Relaxed structures from a DFT study of Zn on Hf's site near the interface of amorphous HfO2 on amorphous InGaZn4O7

They can include metastable forms and reference structures, such as a clean host or a free molecule. Learned potentials proposed many of the starting structures, and made any amorphous part.

A periodic cell (Ga11Hf39In11O157Zn45), relaxed in r2SCAN:
263
Lattice="11 0 0 0 11 0 0 0 26.5684" pbc="T T T"
O 4.393 8.509 0.113
O 2.91 6.403 0.644
O 10.927 7.057 0.577
In 1.473 2.525 0.716
O 6.744 8.906 0.95
O 9.702 9.453 0.912
Zn 0.112 10.782 1.023
Zn 7.322 7.05 1.142
O 6.146 5.492 1.304
O 1.855 9.928 1.294
Zn 5.87 1.725 1.401
O 1.274 4.44 1.414
Zn 2.844 8.316 1.422
O 5.151 10.912 1.497
In 7.964 10.459 1.599
O 10.841 1.567 1.958
Zn 4.412 5.991 1.971
Zn 3.289 0.029 2.069
Zn 10.15 7.901 2.207
O 7.788 1.413 2.257
O 2.605 1.845 2.361
O 5.388 3.185 2.538
Zn 5.508 9.107 2.548
Ga 9.283 2.337 2.736
O 8.872 4.103 2.676
Zn 6.899 4.32 2.703
O 8.405 7.235 2.79
O 4.188 7.773 2.863
Zn 1.456 5.151 3.162
Zn 0.971 1.828 3.633
O 3.437 5.382 3.583
O 0.114 6.489 3.647
O 7.012 9.947 3.594
In 3.715 3.177 3.685
O 10.258 9.155 3.914
O 3.941 10.601 3.954
In 9.012 5.704 4.121
Zn 5.739 0.225 4.388
O 1.699 3.495 4.384
O 9.954 1.867 4.474
O 2.172 8.368 4.546
Zn 8.208 8.742 4.524
O 7.05 4.893 4.611
Ga 3.566 7.004 4.625
Zn 10.163 10.936 4.702
Ga 0.401 7.936 4.774
O 5.01 2.073 5.013
O 1.256 0.315 5.065
Ga 2.722 10.041 5.146
Zn 6.354 3.371 5.495
O 8.259 7.207 5.681
O 5.021 7.398 5.7
O 10.032 4.971 5.849
Zn 1.039 4.693 5.855
Zn 9.556 3.07 6.068
Zn 6.5 6.164 6.084
O 8.884 10.364 6.053
O 2.376 6.104 6.161
O 5.975 10.849 6.388
Ga 1.17 1.38 6.614
O 0.1 7.954 6.588
O 7.765 2.422 6.672
Zn 4.666 1.346 6.759
Zn 5.289 8.964 6.832
Ga 7.687 0.508 6.869
O 0.465 3.034 6.902
O 5.328 4.524 6.877
O 3.26 9.515 6.87
In 9.452 6.598 7.329
O 2.841 1.156 7.362
Zn 3.697 5.377 7.444
Zn 10.204 9.607 7.38
Zn 1.984 7.738 7.546
O 0.044 0.381 7.692
O 7.593 5.59 7.977
O 5.207 2.08 8.499
In 6.535 3.743 8.462
O 6.232 8.4 8.463
Ga 2.68 10.522 8.46
O 7.755 0.299 8.675
Zn 0.626 3.928 8.697
O 10.662 5.601 8.725
O 3.452 6.951 8.722
O 9.388 8.446 8.755
O 1.421 9.205 8.831
O 2.58 4.225 8.898
Zn 3.32 2.453 9.215
Ga 0.24 0.985 9.439
Zn 5.825 0.544 9.466
In 6.747 6.568 9.623
O 4.215 10.32 9.581
Zn 4.556 8.365 9.697
O 2.062 0.884 9.805
O 10.684 2.661 9.84
In 7.754 9.42 9.846
O 5.333 5.017 10.05
In 10.946 9.044 10.341
Zn 8.347 1.453 10.389
O 7.355 3.207 10.427
In 3.253 5.639 10.411
O 10.105 0.001 10.45
Ga 10.307 5.991 10.464
O 8.465 6.178 10.875
O 6.954 0.135 10.989
O 0.616 7.17 10.989
O 6.352 8.104 11.013
O 4.026 2.307 11.084
Zn 5.559 3.525 11.435
In 3.41 0.149 11.478
O 3.807 7.463 11.48
O 9.097 8.925 11.526
Zn 8.437 4.348 11.646
O 10.469 4.62 11.731
Zn 10.763 2.67 11.81
O 1.685 9.938 11.907
Zn 2.086 8.057 12.121
O 2.401 4.854 12.203
O 9.072 1.73 12.314
Zn 9.284 10.676 12.406
Zn 2.716 2.825 12.461
Zn 8.201 7.511 12.489
Ga 5.188 8.159 12.636
O 4.862 9.999 12.558
Zn 6.383 0.143 12.819
O 0.994 1.93 13.118
Zn 0.574 5.57 13.053
O 5.145 4.247 13.247
O 3.656 1.08 13.449
O 8.166 4.252 13.584
O 6.569 7.317 13.592
Zn 1.181 10.942 13.553
O 1.29 7.292 13.719
O 6.501 1.874 13.76
O 9.493 6.741 13.844
O 7.729 10.206 13.804
Ga 8.271 2.405 13.87
Zn 3.472 5.126 13.879
O 10.435 10.168 14
Zn 6.45 5.373 14.055
Zn 10.582 8.243 14.327
O 4.104 8.288 14.274
O 2.919 3.281 14.458
Zn 4.068 10.366 14.511
O 10.951 4.392 14.648
Hf 4.785 2.327 14.73
Hf 1.079 2.814 15.084
O 2.166 10.107 15.056
O 9.384 1.669 15.166
Hf 9.221 5.33 15.261
Hf 2.493 7.856 15.307
Hf 8.86 10.485 15.344
O 2.979 5.928 15.573
Zn 6.946 7.901 15.621
O 7.28 5.979 15.748
O 4.803 0.694 15.969
O 5.096 3.782 16.095
O 0.553 8.331 16.123
O 8.874 8.576 16.056
O 8.18 3.782 16.213
O 0.878 1.269 16.298
O 7.561 0.523 16.514
O 1.875 3.574 16.835
O 5.948 9.001 16.876
Hf 1.462 10.334 17.01
O 9.891 5.925 17.099
O 2.98 8.746 17.114
Hf 8.74 2.148 17.181
O 5.169 6.263 17.156
O 10.187 10.542 17.182
Hf 3.455 4.846 17.308
Hf 6.579 4.704 17.385
Hf 10.273 7.832 17.592
Hf 5.875 10.981 17.588
O 10.175 0.681 18.136
Hf 4.562 7.899 18.077
O 10.244 3.26 18.151
O 2.257 0.606 18.303
Hf 1.125 2.251 18.315
O 7.286 2.833 18.347
O 4.919 4.189 18.596
O 2.948 6.311 18.606
O 0.607 9.143 18.611
O 7.709 5.792 18.781
O 8.816 8.462 18.909
O 4.773 9.818 18.901
O 7.443 0.144 18.988
O 5.141 1.43 19.212
O 2.345 3.745 19.24
Hf 9.576 5.003 19.228
O 0.184 6.628 19.279
Hf 9.186 10.407 19.646
O 5.59 7.356 19.827
Hf 4.195 3.138 20.13
Hf 1.794 5.531 20.245
O 0.628 1.835 20.343
Hf 7.185 1.925 20.317
Hf 7.633 7.494 20.266
O 8.65 3.58 20.432
Hf 1.092 8.714 20.473
Hf 4.38 10.885 20.518
O 9.005 1.095 20.706
O 10.957 4.533 20.736
O 2.424 10.193 20.673
O 8.953 6.251 20.998
O 2.583 7.41 21.03
O 10.809 10.204 21.015
O 5.91 3.349 21.119
O 3.367 1.559 21.19
O 8.286 9.404 21.236
O 3.489 4.795 21.345
O 6.172 0.42 21.412
Hf 10.109 2.656 21.485
Hf 4.691 7.237 21.699
Hf 1.576 0.694 21.809
O 4.753 9.326 21.822
O 10.955 7.782 22.048
O 6.728 7.844 22.166
O 1.33 5.655 22.444
O 5.767 5.763 22.633
Hf 10.138 5.808 22.593
O 7.775 2.379 22.67
O 1.537 2.899 22.706
Hf 6.607 9.902 22.669
O 10.78 1.001 22.895
Hf 9.984 9.714 22.908
Hf 6.507 3.938 23.012
O 1.392 9.571 23.033
O 10.236 3.802 23.202
Hf 2.771 4.293 23.246
O 3.689 7.354 23.446
Hf 1.635 7.515 23.392
O 8.261 5.354 23.549
O 8.31 10.731 23.517
O 4.585 3.308 23.576
O 2.402 0.769 23.75
O 8.914 8.092 23.748
Hf 7.102 6.98 24.115
O 5.722 0.49 24.209
Hf 0.424 2.319 24.437
O 10.975 6.638 24.52
O 6.131 8.817 24.501
Hf 7.745 1.353 24.596
Hf 4.073 1.694 24.809
O 2.457 5.615 24.796
O 10.69 9.696 24.869
O 7.132 3.411 25.009
Zn 9.092 4 24.951
Hf 1.805 10.287 25.034
O 9.513 1.969 25.136
O 5.607 5.988 25.247
O 2.361 2.932 25.257
O 2.094 8.275 25.259
Hf 3.922 7.042 25.482
O 10.981 4.012 25.717
Hf 9.845 8.033 25.682
O 3.658 10.898 25.766
O 8.161 6.986 25.938
O 0.861 0.874 26.025
Hf 5.567 10.07 26.072
O 7.273 0.285 26.294
Zn 5.864 4.279 26.297
Hf 1.063 5.625 26.347
O 4.969 2.518 26.378

A periodic cell (Ga11Hf39In11O157Zn45, charge -1, net moment 1 μB), relaxed in r2SCAN:
263
Lattice="11 0 0 0 11 0 0 0 26.5684" pbc="T T T"
O 4.392 8.536 0.122
O 2.918 6.426 0.65
O 10.938 7.072 0.566
In 1.502 2.509 0.743
O 6.758 8.918 0.932
O 9.713 9.464 0.898
Zn 0.138 10.775 1.024
Zn 7.337 7.061 1.125
O 6.16 5.504 1.31
Zn 5.893 1.735 1.395
O 1.285 4.44 1.42
Zn 2.848 8.325 1.434
O 1.851 9.927 1.417
O 5.162 10.923 1.507
In 7.978 10.468 1.589
O 10.865 1.57 1.969
Zn 4.423 6.004 1.963
Zn 3.31 0.029 2.099
Zn 10.162 7.912 2.19
O 7.81 1.416 2.271
O 2.63 1.847 2.391
Zn 5.526 9.109 2.529
O 5.414 3.185 2.551
Ga 9.305 2.342 2.737
O 8.892 4.107 2.675
Zn 6.918 4.328 2.698
O 8.419 7.239 2.779
O 4.212 7.777 2.87
Zn 1.471 5.152 3.164
Zn 0.991 1.83 3.647
O 3.453 5.386 3.579
O 0.127 6.49 3.642
O 7.03 9.947 3.584
In 3.738 3.187 3.694
O 10.269 9.157 3.905
O 3.964 10.601 3.976
In 9.029 5.711 4.115
Zn 5.763 0.226 4.382
O 1.717 3.501 4.393
O 9.971 1.871 4.478
O 2.187 8.365 4.545
Zn 8.222 8.741 4.512
O 7.069 4.894 4.61
Ga 3.585 7.007 4.622
Zn 10.175 10.936 4.696
Ga 0.414 7.938 4.763
O 5.028 2.071 5.014
O 1.264 0.309 5.068
Ga 2.732 10.038 5.148
Zn 6.372 3.37 5.488
O 8.275 7.208 5.67
O 5.037 7.391 5.702
O 10.045 4.972 5.845
Zn 1.05 4.697 5.86
O 8.897 10.363 6.046
Zn 9.568 3.073 6.07
Zn 6.518 6.161 6.088
O 2.39 6.104 6.161
O 5.99 10.845 6.381
Ga 1.177 1.378 6.614
O 0.113 7.952 6.576
O 7.779 2.419 6.669
Zn 4.677 1.337 6.754
Zn 5.301 8.963 6.824
Ga 7.7 0.504 6.866
O 0.476 3.034 6.901
O 5.335 4.516 6.869
O 3.271 9.505 6.869
In 9.462 6.602 7.325
O 2.85 1.146 7.351
Zn 3.711 5.374 7.445
Zn 10.222 9.604 7.375
Zn 1.996 7.734 7.542
O 0.04 0.387 7.685
O 7.6 5.586 7.959
O 6.25 8.389 8.439
O 5.212 2.072 8.491
In 6.542 3.736 8.456
Ga 2.687 10.514 8.455
O 7.76 0.294 8.67
Zn 0.637 3.923 8.699
O 10.666 5.592 8.716
O 3.462 6.947 8.722
O 9.394 8.44 8.736
O 1.414 9.207 8.81
O 2.592 4.219 8.884
Zn 3.325 2.445 9.21
Ga 0.242 0.979 9.436
Zn 5.827 0.542 9.47
In 6.755 6.558 9.613
O 4.22 10.311 9.569
Zn 4.576 8.36 9.697
O 2.065 0.876 9.792
O 10.699 2.657 9.84
In 7.755 9.412 9.832
O 5.341 5.005 10.032
In 10.947 9.043 10.337
Zn 8.351 1.441 10.396
O 7.361 3.198 10.413
In 3.26 5.628 10.409
O 10.103 10.995 10.441
Ga 10.313 5.982 10.457
O 8.468 6.164 10.858
O 6.956 0.126 10.984
O 0.621 7.168 10.962
O 6.336 8.103 10.98
O 4.029 2.291 11.073
Zn 5.566 3.506 11.422
In 3.411 0.14 11.474
O 3.813 7.446 11.481
O 9.091 8.907 11.498
Zn 8.443 4.337 11.645
O 10.474 4.609 11.719
Zn 10.766 2.662 11.815
O 1.682 9.932 11.884
Zn 2.091 8.052 12.098
O 2.393 4.83 12.179
O 9.073 1.724 12.306
Zn 9.259 10.655 12.409
Zn 2.714 2.81 12.458
Zn 8.224 7.496 12.491
O 4.863 9.991 12.524
Ga 5.191 8.157 12.629
Zn 6.387 0.121 12.826
O 0.996 1.922 13.12
Zn 0.531 5.574 13.07
O 5.135 4.23 13.217
O 3.66 1.065 13.444
Zn 1.168 10.934 13.543
O 8.163 4.238 13.572
O 6.573 7.287 13.553
O 6.499 1.866 13.743
O 1.339 7.271 13.688
Zn 3.46 5.117 13.848
O 9.548 6.696 13.781
O 7.744 10.185 13.781
Ga 8.27 2.395 13.87
Zn 6.453 5.336 14.027
O 10.435 10.129 13.962
Zn 10.612 8.212 14.297
O 4.148 8.316 14.288
O 2.924 3.273 14.449
Zn 4.058 10.367 14.522
Hf 4.789 2.324 14.722
O 10.945 4.389 14.668
O 2.144 10.107 15.05
Hf 1.082 2.82 15.097
O 9.372 1.648 15.155
Hf 9.22 5.354 15.288
Hf 2.517 7.849 15.307
Hf 8.884 10.436 15.361
O 3.008 5.917 15.547
Zn 6.886 7.874 15.592
O 7.255 5.952 15.714
O 4.816 0.698 15.964
O 8.806 8.468 15.953
O 5.111 3.784 16.072
O 0.592 8.201 16.076
O 8.222 3.789 16.215
O 0.804 1.286 16.295
O 7.594 0.486 16.523
O 1.903 3.546 16.843
O 5.945 9.005 16.871
O 10.241 10.236 16.997
Hf 1.385 10.349 16.992
O 9.849 6 17.097
O 2.983 8.741 17.101
Hf 8.801 2.124 17.178
O 5.179 6.269 17.156
Hf 3.463 4.844 17.289
Hf 6.597 4.696 17.371
Hf 10.241 7.938 17.533
Hf 5.891 10.982 17.582
O 10.263 3.409 18.099
Hf 4.558 7.909 18.069
O 2.187 0.615 18.296
O 10.178 0.924 18.348
Hf 1.055 2.252 18.34
O 7.293 2.802 18.303
O 4.922 4.179 18.574
O 2.95 6.306 18.583
O 0.645 9.127 18.614
O 7.699 5.805 18.76
O 8.813 8.536 18.908
O 4.776 9.832 18.901
O 7.437 0.156 19
O 5.135 1.445 19.208
Hf 9.583 5.065 19.194
O 2.319 3.761 19.267
O 0.181 6.628 19.27
Hf 9.244 10.497 19.584
O 5.596 7.379 19.824
Hf 4.182 3.162 20.118
Hf 1.778 5.564 20.213
Hf 7.175 1.939 20.277
Hf 7.64 7.56 20.26
O 0.612 1.915 20.41
O 8.632 3.581 20.389
Hf 1.104 8.754 20.475
Hf 4.381 10.907 20.514
O 2.428 10.239 20.672
O 8.951 1.079 20.789
O 10.911 4.583 20.776
O 8.933 6.293 20.986
O 2.596 7.444 20.991
O 10.822 10.254 21.004
O 5.903 3.349 21.123
O 3.366 1.591 21.181
O 3.52 4.854 21.319
O 8.312 9.434 21.253
O 6.163 0.451 21.423
Hf 10.036 2.675 21.508
Hf 4.691 7.259 21.685
Hf 1.575 0.738 21.805
O 4.752 9.346 21.823
O 10.946 7.816 22.043
O 6.725 7.871 22.157
O 1.347 5.703 22.425
Hf 10.152 5.818 22.541
O 5.769 5.789 22.649
O 7.824 2.436 22.696
Hf 6.62 9.928 22.657
O 1.606 2.958 22.779
O 10.8 1.032 22.926
Hf 9.956 9.755 22.873
Hf 6.514 3.962 23.001
O 1.414 9.597 23.005
O 10.255 3.821 23.213
Hf 2.82 4.378 23.212
O 3.669 7.333 23.431
Hf 1.617 7.551 23.39
O 8.27 5.382 23.521
O 8.303 10.77 23.535
O 4.595 3.344 23.599
O 2.433 0.796 23.735
O 8.892 8.136 23.753
Hf 7.105 7.003 24.103
O 5.72 0.524 24.231
Hf 0.435 2.367 24.459
O 10.983 6.662 24.507
O 6.116 8.838 24.496
Hf 7.749 1.391 24.611
Hf 4.07 1.729 24.824
O 2.465 5.618 24.817
O 10.7 9.699 24.834
Zn 9.091 4.042 24.936
O 7.135 3.454 25.009
Hf 1.802 10.321 24.988
O 9.514 2 25.154
O 2.109 8.315 25.249
O 5.606 6.027 25.259
O 2.358 2.911 25.355
Hf 3.917 7.073 25.478
O 10.966 4.047 25.723
Hf 9.853 8.046 25.655
O 3.646 10.923 25.778
O 8.175 6.984 25.926
O 0.852 0.862 26.026
Hf 5.561 10.097 26.063
O 7.266 0.319 26.31
Zn 5.867 4.309 26.29
O 4.99 2.542 26.391
Hf 1.067 5.626 26.355

A periodic cell (Ga11Hf39In11O157Zn45, charge -2), relaxed in r2SCAN:
263
Lattice="11 0 0 0 11 0 0 0 26.5684" pbc="T T T"
O 4.406 8.55 0.151
O 10.954 7.092 0.564
O 2.926 6.46 0.693
In 1.453 2.51 0.801
O 6.775 8.928 0.938
O 9.723 9.47 0.882
Zn 0.149 10.767 1.04
Zn 7.353 7.069 1.111
O 6.171 5.518 1.312
Zn 5.913 1.74 1.419
O 1.866 9.938 1.44
O 1.276 4.457 1.471
Zn 2.864 8.341 1.465
O 5.166 10.933 1.516
In 7.997 10.47 1.601
O 10.851 1.562 2.005
Zn 4.44 6.02 1.977
Zn 3.319 0.046 2.121
Zn 10.163 7.918 2.183
O 7.812 1.417 2.293
O 2.621 1.851 2.43
Zn 5.539 9.118 2.527
O 5.411 3.2 2.554
O 8.888 4.117 2.687
Zn 6.914 4.345 2.707
Ga 9.297 2.353 2.767
O 8.426 7.248 2.77
O 4.228 7.792 2.896
Zn 1.485 5.186 3.198
O 3.469 5.399 3.585
O 0.127 6.522 3.644
O 7.034 9.961 3.591
Zn 0.988 1.846 3.68
In 3.737 3.203 3.702
O 10.258 9.19 3.907
O 3.97 10.624 3.997
In 9.021 5.736 4.119
Zn 5.773 0.242 4.391
O 1.72 3.518 4.409
O 9.965 1.893 4.505
Zn 8.225 8.783 4.546
O 7.064 4.914 4.616
Ga 3.58 7.026 4.63
O 2.188 8.403 4.553
Zn 10.165 10.96 4.726
Ga 0.413 7.974 4.758
O 5.035 2.087 5.013
O 1.257 0.327 5.086
Ga 2.734 10.07 5.168
Zn 6.375 3.386 5.498
O 8.263 7.233 5.668
O 5.031 7.415 5.712
O 10.025 5.001 5.849
Zn 1.027 4.723 5.857
Zn 9.555 3.1 6.094
O 2.373 6.124 6.107
Zn 6.507 6.182 6.096
O 8.878 10.381 6.066
O 5.99 10.869 6.392
Ga 1.163 1.412 6.623
O 0.109 7.981 6.569
O 7.773 2.439 6.681
Zn 4.665 1.357 6.75
Zn 5.293 8.992 6.823
Ga 7.693 0.528 6.903
O 0.462 3.069 6.893
O 5.32 4.533 6.851
O 3.277 9.555 6.891
In 9.438 6.646 7.335
O 2.837 1.183 7.356
Zn 3.689 5.391 7.394
Zn 10.235 9.633 7.397
Zn 1.969 7.777 7.52
O 10.994 0.443 7.671
O 7.562 5.633 7.962
O 5.193 2.112 8.472
In 6.507 3.783 8.469
O 6.22 8.431 8.457
Ga 2.665 10.566 8.484
O 3.43 6.971 8.619
O 7.721 0.332 8.713
Zn 0.608 3.962 8.691
O 10.636 5.625 8.711
O 9.363 8.464 8.712
O 2.566 4.242 8.847
O 1.368 9.27 8.768
Zn 3.296 2.474 9.215
Ga 0.203 1.023 9.429
Zn 5.768 0.61 9.501
In 6.744 6.589 9.645
Zn 4.542 8.396 9.636
O 4.181 10.356 9.629
O 2.024 0.916 9.794
O 10.638 2.698 9.792
In 7.73 9.44 9.844
O 5.306 5.047 10.024
In 3.197 5.701 10.338
In 10.968 9.081 10.348
O 10.073 0.013 10.419
Zn 8.263 1.464 10.443
O 7.334 3.242 10.418
Ga 10.306 6.034 10.459
O 8.459 6.181 10.868
O 0.656 7.198 10.892
O 6.839 0.131 11.018
O 4.058 2.284 11.042
O 6.32 8.122 11.009
O 3.764 7.556 11.29
Zn 5.552 3.548 11.42
O 9.097 8.895 11.443
In 3.399 0.134 11.547
Zn 8.452 4.362 11.667
O 10.482 4.649 11.698
Zn 10.768 2.695 11.76
O 1.679 9.953 11.907
O 2.447 4.888 12.128
Zn 2.099 8.064 12.134
O 9.073 1.772 12.285
Zn 9.295 10.676 12.347
Zn 2.743 2.91 12.383
Zn 8.245 7.553 12.524
Ga 5.139 8.009 12.608
Zn 6.328 0.061 12.881
O 4.78 9.837 12.859
O 1.068 2.007 12.959
Zn 0.59 5.468 13.08
O 5.206 4.211 13.246
O 3.734 1.13 13.421
O 8.191 4.247 13.592
O 1.278 7.199 13.633
O 6.614 7.313 13.555
O 7.82 10.212 13.661
Zn 1.18 10.977 13.655
O 6.538 1.84 13.791
Zn 3.565 5.321 13.819
O 10.453 10.08 13.839
Ga 8.298 2.407 13.88
O 9.478 6.712 13.868
Zn 6.514 5.372 14.022
O 3.999 7.28 13.969
Zn 10.649 8.199 14.198
O 2.967 3.39 14.377
Zn 4.064 10.549 14.624
Hf 4.822 2.434 14.688
O 10.94 4.352 14.666
O 2.37 9.732 14.879
Hf 1.187 2.801 15.029
O 9.417 1.68 15.181
Hf 9.254 5.343 15.348
Hf 2.47 7.644 15.305
Hf 8.912 10.503 15.286
O 1.182 0.899 15.525
Zn 6.8 7.857 15.566
O 7.25 5.953 15.745
O 2.743 5.726 15.753
O 8.606 8.57 15.947
O 4.818 0.783 15.993
O 0.58 8.003 16.018
O 5.057 3.784 16.143
O 8.2 3.806 16.248
O 7.591 0.492 16.49
O 10.392 10.177 16.601
O 5.793 9.021 16.761
Hf 1.4 10.272 16.805
O 1.865 3.282 16.882
O 5.122 6.249 17.145
O 2.895 8.64 17.125
Hf 8.764 2.122 17.213
O 9.803 6.118 17.156
Hf 10.054 8.142 17.329
Hf 3.386 4.722 17.36
Hf 6.572 4.715 17.395
Hf 5.896 10.978 17.558
O 1.933 0.665 18.094
O 10.271 3.552 18.077
Hf 4.497 7.863 18.073
O 10.126 1.069 18.346
O 7.247 2.804 18.32
Hf 0.91 2.282 18.533
O 4.93 4.175 18.648
O 2.983 6.262 18.648
O 0.344 9.303 18.589
O 7.679 5.811 18.798
O 8.733 8.616 18.877
O 4.783 9.814 18.875
O 7.472 0.182 18.971
O 5.102 1.422 19.213
Hf 9.586 5.131 19.212
O 2.324 3.76 19.3
O 0.308 6.753 19.475
Hf 9.343 10.563 19.548
O 5.602 7.399 19.822
Hf 4.195 3.139 20.16
Hf 7.186 1.913 20.255
Hf 1.819 5.587 20.264
Hf 7.648 7.614 20.264
O 8.63 3.578 20.377
Hf 1.02 8.669 20.351
O 0.621 1.926 20.535
O 2.391 10.208 20.525
Hf 4.361 10.859 20.501
O 8.946 1.05 20.84
O 10.905 4.589 20.796
O 8.963 6.353 20.99
O 2.607 7.502 20.995
O 10.861 10.253 21.024
O 3.346 1.533 21.201
O 5.912 3.285 21.173
O 3.609 4.931 21.309
O 8.349 9.446 21.274
O 6.16 0.427 21.404
Hf 9.979 2.679 21.573
Hf 4.701 7.252 21.668
Hf 1.584 0.62 21.821
O 4.708 9.346 21.863
O 10.951 7.895 22.08
O 6.71 7.91 22.159
O 1.375 5.769 22.433
Hf 10.198 5.837 22.535
O 5.834 5.79 22.638
O 7.917 2.463 22.724
Hf 6.594 9.961 22.685
Hf 9.906 9.78 22.84
O 10.834 1.05 22.945
O 1.746 3.122 22.916
Hf 6.573 3.968 23.007
O 1.581 9.671 22.998
O 10.316 3.841 23.236
Hf 2.955 4.54 23.228
O 3.657 7.166 23.416
Hf 1.635 7.639 23.359
O 8.314 5.393 23.516
O 8.287 10.78 23.564
O 4.654 3.388 23.652
O 2.368 0.895 23.785
O 8.877 8.152 23.757
Hf 7.117 7.006 24.089
O 5.741 0.523 24.231
Hf 0.544 2.379 24.459
O 0.022 6.68 24.501
O 6.084 8.822 24.512
Hf 7.788 1.41 24.655
O 10.754 9.655 24.77
Hf 4.076 1.778 24.851
Zn 9.155 4.037 24.935
O 2.514 5.572 24.929
O 7.19 3.477 25.017
Hf 1.826 10.351 25.005
O 9.565 2.002 25.143
O 2.178 8.338 25.218
O 5.618 6.036 25.26
O 2.41 2.852 25.526
Hf 3.925 7.083 25.5
Hf 9.872 8.043 25.632
O 0.014 4.031 25.758
O 3.671 10.935 25.761
O 8.192 6.979 25.918
O 0.841 0.837 26.055
Hf 5.574 10.107 26.066
O 7.289 0.322 26.327
Zn 5.902 4.325 26.284
O 5.081 2.534 26.387
Hf 1.085 5.621 26.395
